Calculated properties

- AsTe (Fm-3m), -1% (111) biaxial strain: PET-OMat-S (machine-learned potential) strain energy per atom 0.866 meV atom⁻¹, half-trace of the in-plane stress tensor (compression negative) -0.490 GPa
- In6AlP5As2 (R3m): GFN1-xTB (tight binding) bulk modulus B 63 GPa